α-Ga2O3 (R-3c) with W on 3.12% of the Ga sites (1.3×10²¹ cm⁻³), periodic array of neutral dopants, at the undoped r2SCAN lattice, site symmetry 3, no spin-orbit coupling | TASK on r²SCAN geometries (remark: not checked against measurements) | mean position of the minority-spin W d resonance in the conduction band with respect to the valence band top: 7.26 eV | minimum energy of the minority-spin W d band within the conduction band, measured from the valence-band edge: 7.12 eV | minority-spin W d CB-resonance top, E − E_VBM: 7.50 eV | occupancy of the minority-spin W d level in the conduction band: 0.0 % | W site projection of the spin-minority W d-derived conduction-band state: 65 %